Simulation summary

| formula | symmetry | functional | remark | formation energy referenced to the Fm-3m phases of TiC and NbC [meV per atom] |
|---|---|---|---|---|
| C₄NbTi₃ | Pm-3m | DFT (PBEsol) | doubtful | -29.22 |